DFT-PBEsol gives AgGaHf4N2 [#187] a N(E) within ~0.2 eV of E_F of 0.428 states/eV per atom, a polycrystalline shear modulus in the Voigt-Reuss-Hill approximation of 80.45 GPa, a Young's modulus E in the Hill approximation of 207.7 GPa, a stiffness matrix element C11 of 289.1 GPa, a stiffness matrix element C12 of 93.93 GPa and a stiffness matrix element C13 of 113.5 GPa.
DFT-r2SCAN gives Ir4Mg3Zr [#123] a room-temperature resistivity of 4.5 μΩ·cm.
PET-OMAD-S (machine-learned potential) gives PbPtS3Se [C2/m] a lowest zone-centre optic mode frequency (negative when imaginary) of 41.79 cm-1, a direction-averaged lattice contribution to the thermal conductivity at room temperature of 4.933 W m⁻¹ K⁻¹ and an average lattice thermal conductivity of the isotopically pure crystal at room temperature of 4.973 W m⁻¹ K⁻¹.
DFT-r2SCAN predicts that GaInN4Sc2 [#38] (-3.6% uniaxial deformation along [100]) has a ΔE vs. the undeformed cell of 10.52 meV/atom and a longitudinal stress in uniaxial tension (+) or compression (−) of -6.822 GPa.
DFT-PBEsol gives Al2C2Nb [#166] a compression modulus of 176 GPa.
evGW0@PBEsol predicts that AuSe2Y [#12] has a calculated energy gap of 2.59 eV.
DFT-PBEsol predicts that MoO4Zn [#13] (-4.5% (100) biaxial strain) has a lowest zone-centre optic mode frequency (negative when imaginary) of 105.8 cm-1.
SevenNet-0 (machine-learned potential) predicts that AgMgZn2 [#123] (keeping the MgPdZn2 lattice) has a lowest zone-centre optic mode frequency (negative when imaginary) of 102.3 cm-1.